B₂AsP (P4̄m2), vacant As site (Va_As) / DD-RSH-CAM (remark: further charges may be stable) / trap level Et − Ev (+/0) 0.98 eV / trap depth Ec − Et (+/0) 0.81 eV
IrSb₂ (P2₁/c), H interstitial (Hᵢ) / r2SCAN with HSE06 band edges (remark: further charges may be stable) / trap level Et − Ev (+/-) 0.63 eV / trap depth Ec − Et (+/-) 0.13 eV
BaCuSi2P3 (P21/m), Se on P's site, site 4f at 0.38 0.55 0.25 / r2SCAN with HSE06 band edges (remark: further charges may be stable) / trap level Et − Ev (+/-) 1.00 eV / trap depth Ec − Et (+/-) 0.14 eV
antiperovskite BiMg₃N, interstitial N (Nᵢ) / r2SCAN with HSE06 band edges / trap level Et − Ev (0/-) 0.47 eV / trap depth Ec − Et (0/-) 0.79 eV